DFT results

monolayer Bi2Se3 on Sc(0001)
functional: r2SCAN+rVV10 with HSE06 band edges
remark: the sheet didn't stay whole; this method failed a lab check: a barrier's change between two contacts, against spectra
Φ$_{Bp}$: 1.344 eV

monoclinic PbTi$_{3}$O$_{7}$(100) on top of cubic LuNiSb(110)
functional: r2SCAN+rVV10 with HSE06 band edges
valence band step from LuNiSb to PbTi$_{3}$O$_{7}$: -2.80 eV
conduction band step from LuNiSb to PbTi$_{3}$O$_{7}$: 0.14 eV

c-BN(001) with an ErGa$_{3}$ overlayer
functional: DFT-r2SCAN
specific interfacial energy: 3.05 J/m2

4H-SiC/a-P$_{2}$Si$_{2}$O$_{9}$ interface
functional: r2SCAN with hybrid band edges
remark: a learned potential made the glass
valence-band offset ΔE$_{v}$ (barrier for holes): 1.919 eV

ErS on CdS(0001)
functional: r2SCAN with HSE06 band edges
remark: this method failed its lab check; 4f levels left out
Φ$_{Bn}$: -0.37 eV
Φ$_{Bp}$: 2.53 eV

tetragonal FeGa$_{3}$(101) grown on cubic BP(110)
functional: r2SCAN+rVV10
W$_{sep}$: 2.31 J/m2
minimum atom–atom distance between film and substrate: 2.12 Å
potential step due to the interface dipole: -1.00 eV

tetragonal Zr$_{2}$Si(211) grown on hexagonal YGa$_{2}$(11$\bar{2}$0)
functional: r2SCAN+rVV10
W$_{sep}$: 2.88 J/m2
minimum atom–atom distance between film and substrate: 2.62 Å
work function difference (Zr$_{2}$Si minus YGa$_{2}$): -0.37 eV

HfN(100)/monolayer α-In$_{2}$Se$_{3}$ (octahedral In down)
functional: r2SCAN+rVV10
remark: the sheet didn't stay whole
unrelaxed work of separation W$_{sep}$: 2.648 J/m2
interfacial separation d$_{int}$: 2.652 Å
contact work function: 2.295 eV
shift of the vacuum level caused by the 2D overlayer: 1.640 eV

InAlAs$_{2}$(001) with a Sn overlayer
functional: DFT-r2SCAN
specific interfacial energy: 0.45 J/m2

diamond(001) with a PtCoO$_{2}$ overlayer
functional: r2SCAN with HSE06 band edges
remark: this method failed its lab check
Φ$_{Bn}$: 3.20 eV
Φ$_{Bp}$: 2.09 eV

P-3m1 CaMg2N2(0001) on F-43m CdTe(111)B
functional: r2SCAN+rVV10
W$_{sep}$: 0.80 J/m2
minimum atom–atom distance between film and substrate: 2.16 Å
potential step due to the interface dipole: -0.85 eV

Cr(110) on NbB(010) (CrB structure)
functional: r2SCAN+rVV10
W$_{sep}$: 4.15 J/m2
work of adhesion W$_{ad}$ (at most 2γ_metal): 4.15 J/m2
equilibrium contact angle: 71 deg
equilibrium interface separation d$_{eq}$: 2.35 Å